Formula; Symmetry; System; Functional; Remark; CBM effective mass [m_0]; measured
beta-TaNO; P21/c; -1.2% uniaxial strain along [001]; GGA-PBE; -; 0.85; -
GeSc2SeTe3; Imm2; -; AM05; doubtful: the gap is so narrow that the bands may be inverted; 0.45; -
strontium titanium oxide (SrTiO3); P63/mmc; -; GGA-PBE; -; 0.63; SrTiO3 (phase not stated): electron mass = 5.1 m_e (7.5e+19 carriers per cm³, 4.2 K, density-of-states, all ellipsoids, n-type hydrogen-reduced, magnetic susceptibility)
GePbSSe; Pmc21; -0.5% biaxial strain in the (010) plane; GGA-PBEsol; doubtful; 0.22; -